Computed values

monoclinic InSb₃S₆(100) surface (P2₁/m), terminated by S over Sb, from the bulk band edges by r2SCAN+rVV10 => ionization energy 5.30 eV
ZrNbO4 (C2/m), (010) surface, ending in ZrNbO4 over ZrNbO4, from the bulk band edges by r2SCAN meta-GGA => ionization energy 4.03 eV